Calculated properties

| Crystal | Symmetry | Method | ΔEf [eV per atom] |
|---|---|---|---|
| LaCu₂Ge₂ (lanthanum copper germanide) | I4/mmm | r2SCAN+rVV10 | -0.6 |